Calculated properties

Task: estimate the r²SCAN result for Si-site Ru in CdI2-type silicon disulfide in P-3m1, no. 164 (1 in 9) (remark: doubtful: it includes the strain energy of another functional's geometry).
Answer: substitution energy 0.94 eV

Task: estimate the r2SCAN+D3(BJ) result for C-site B (site 1 of 2) in zirconium titanium carbide ZrTi5C6 in C2/m, no. 12 (1 in 18).
Answer: substitution energy 1.30 eV

Q: What does HSE06 give for the francium thallium aluminum fluoride Fr2TlAlF6 in Fm-3m, no. 225?
A: The computed widest gap near the Fermi level is 6.784 eV and the computed gap between filled and empty levels is 6.784 eV.

Task: estimate the HSE06 result for Ta-site Bi in wolframite-type scandium tantalate in P2/c, no. 13 (1 in 4).
Answer: lattice constant a 4.825 Å, lattice constant b 5.714 Å, lattice constant c 5.150 Å, mean distance from the doped site to its 6 nearest neighbours 2.083 Å and change in volume per atom 1.832 %

Q: What does PBEsol give for the (11-20) surface plane of potassium lithium sulfide KLiS in P6_3/mmc, no. 194 (6.2 Å film)?
A: The ionization potential is 4.26 eV.

Task: estimate the PBEsol+SOC result for intermetallic YbGd2In3 in P-3m1, no. 164 (remark: 4f moments left out).
Answer: magnetic moment 2.37 μB/atom

Q: What does PBEsol give for Ti substituting for Ge in Bi2Ge3O9 in P63/m (1 in 6) (remark: doubtful: it includes the strain energy of another functional's geometry)?
A: The substitution energy is -4.22 eV.

Task: estimate the PBEsol result for Pd-site Fe in intermetallic PdAl2 in Fm-3m, no. 225 (1 in 16).
Answer: density of states within about 0.4 eV of the Fermi level 0.399 states/eV per atom

Q: What does PET-MAD-S 1.6 (machine-learned potential) give for the tin germanide SnGe2 in C2/m, no. 12?
A: The volume is 27.0 Å³/atom.

Q: What does HSE06 give for the (110) surface of Sr3CaS4 in P4/mmm (5.9 Å film)?
A: The surface energy is 0.40 J/m2.

Task: estimate the PBEsol result for Si-site Ge (site 3 of 9) in tin silicide SnSi3 in P3m1, no. 156 (1 in 27).
Answer: substitution energy -0.07 eV

Task: estimate the PBEsol result for intermetallic Ca2Nb4Ir3Pt in Amm2, no. 38.
Answer: transverse speed of sound in a polycrystal 2.292 km/s and elastic Debye temperature 280.7 K

Task: estimate the r²SCAN result for Mg-site Sn in intermetallic Mg2WRh3 in P4/mmm, no. 123 (1 in 8).
Answer: density of states within about 0.4 eV of the Fermi level 0.524 states/eV per atom

Task: estimate the PBEsol result for the (100) surface of Nb2WSi2 in P4/mbm (13.1 Å film).
Answer: density of states within about 0.2 eV of the Fermi level 0.492 states/eV per atom

Task: estimate the PBEsol result for a (10-10) thin film of intermetallic Zr3RhCo2Ga3 (about 12 Å thick (on the ordered crystal's own axes), with Mn for the outermost Co).
Answer: computed band gap 0.00 eV

Q: What does HSE06 give for the potassium thallium oxide KTlO in C2/m, no. 12?
A: The computed band gap is 1.86 eV.